DFT results

Q: What does rev-vdW-DF2 give for Ca2HgBr6 (C2/m)?
A: The density is 4.47 g/cm³.

Task: estimate the r2SCAN result for InAuPt$_4$P (P4/mmm).
Answer: density 16.50 g/cm³, energy above competing phases 59 meV/atom, cohesive energy 4.97 eV/atom and states at Fermi level 0.24 per eV per atom